Y2ZrCo2 (Immm), (100) surface, 3.8 Å film | DFT-HSE06 | density of states within about 0.2 eV of the Fermi level 0.397 states/eV per atom
Cr2Mn3Al (P4/mmm) | HISS | density of states within about 0.2 eV of the Fermi level 0.226 states/eV per atom
Ba2PtAuAl4 (010) surface (Amm2), 8.5 Å film | DFT-r2SCAN | density of states within about 0.2 eV of the Fermi level 0.480 states/eV per atom
SrPt2In3 (110) surface (Cmcm), 20.2 Å film | DFT-HSE06 (remark: doubtful) | density of states within about 0.2 eV of the Fermi level 0.306 states/eV per atom